crystal & system & theory & remark & result \\
\hline
amorphous SiO2 with 4.1 Si-CH3 per nm² & one impact of a neutral 15 eV Ar atom, incident along the normal, aimed at a point 0.1 Å from the middle of the widest gap between the top atoms, on a line that passes 1.83 Å from O 1.7 Å below the top and 1.53 Å from O 2.5 Å below the top, slab at 0 K, depths below the host's highest atom, negative above it & r²SCAN molecular dynamics & the total energy wasn't well conserved; one trajectory, not a mean; a learned potential made the glass & projectile KE after 52.3 fs 6.42 eV; projectile KE after 56.8 fs 4.62 eV; projectile KE after 107.8 fs 4.70 eV; projectile KE after 175.3 fs 2.30 eV; projectile KE after 296.8 fs 1.29 eV; projectile KE after 392.8 fs 1.34 eV \\
initially bare monoclinic HfO2(-111), after adding 10.7 HF per nm² & one impact of a neutral 25 eV Ar atom, incidence ⊥ surface, H 1.26 Å off the incident axis at depth 0.3 Å, F 1.79 Å off it at depth 0.2 Å, slab T = 0 K, depth from the top host atom (+ below, − above) & r²SCAN molecular dynamics & the total energy wasn't well conserved; one trajectory, not a mean & projectile KE after 1.2 fs 25.02 eV; projectile KE after 7.1 fs 24.94 eV; projectile KE after 13 fs 24.27 eV; projectile KE after 19.1 fs 21.98 eV; projectile KE after 25.6 fs 18.82 eV; projectile KE after 32.8 fs 13.02 eV \\
surface obtained by adding 13.5 F atoms per nm² to pristine Si(100) with tilted dimers in p(2×2) order & one impact of a neutral 15 eV Ar atom, incident along the surface normal, impact point 0.1 Å from the centre of the widest gap among the topmost atoms, path 1.44 Å from F at 0.5 Å below the top and 0.89 Å from Si at 3.5 Å below the top, substrate at 0 K, depths relative to the highest host atom, positive downward & r²SCAN molecular dynamics & one trajectory, not a mean & projectile KE after 1.3 fs 15.03 eV; projectile KE after 8.9 fs 15.01 eV; projectile KE after 16.6 fs 14.79 eV; projectile KE after 24.3 fs 13.77 eV; projectile KE after 32.6 fs 11.32 eV; projectile KE after 41.7 fs 10.11 eV \\